First-principles data

| crystal | space group | case | method | result |
|---|---|---|---|---|
| orthorhombic ordered Ta0.25Nb0.75Pt2 | Immm | - | SevenNet-l3i5 (machine-learned potential) | formation energy -0.7 eV/atom |
| hexagonal Al3 Co1 Hf3 Ni1 Pd1 | P-6 | - | PET-OMat-S (machine-learned potential) | minimum optical phonon frequency ω_min at the Γ point (imaginary modes negative) 93.15 1/cm |
| tetragonal Cl5 Cs2 In1 | P4/mmm | - | HSE | atomic volume 37 Å³ per atom |
| tetragonal Al3 Co2 Cu1 | I4/mmm | strained +6.75% in shear between [100] and [001] | WC | electronic density of states near the Fermi level (within about 0.4 eV) 0.507 states/eV per atom |
| monoclinic As1 Cu1 Se4 | C2/m | - | PET-OMAD-S (machine-learned potential) | formation energy 0.0 eV/atom |
| trigonal S2 Se2 Ti1 W1 | P3m1 | - | rev-vdW-DF2 | atomic volume 20 Å³ per atom |
| triclinic C20H16Cl4Cu4As4 | P-1 | - | HSE06+D3(BJ) | calculated bandgap energy 2.3 eV |
| monoclinic S1 Se1 Te2 Zn4 | Cm | uniaxial strain ∥ [001]: +1.6% | HSE | effective mass of electrons 0.16 m0 |
| Mg2V3O8 | C2/m | +3% biaxial strain in the (001) plane | GGA-PBEsol | magnetic moment 0.1 μB/atom |
| cubic Hf1 K1 O6 Sc1 Ti1 | F-43m | - | GW (G₀W₀@PBE) | calculated bandgap energy 2.4 eV |
| rhombohedral ordered CdSe0.5Te0.5 | R3m | - | B1WC | calculated minimum vertical band gap 1.026 eV |
| wolframite indium tantalate | P2/c | - | GGA-PBEsol | hole eff. mass (directional harmonic avg.) 1.980 m0; GH 71.50 GPa; Young's modulus E in the Hill approximation 189.6 GPa; Poisson's ratio (Voigt–Reuss–Hill average) 0.326; longitudinal sound speed in the polycrystalline material 5.799 km s⁻¹ |